With HSE06 on r2SCAN+rVV10 geometries, we obtain for the Ruddlesden-Popper phase Ba2SnO4 (stress-free) (remark: not checked against measurements) an energy relative to 1 perovskite BaSnO3 + 1 rock-salt BaO of -454.7 meV per formula unit.